At the r2SCAN-L level, RhIrCa2O6 (space group C2/m) (remark: doubtful: it includes the strain energy of another functional's geometry) shows an energy of mixing from CaIrO3 and CaRhO3 in the Cmcm structure of -0.973 meV/atom.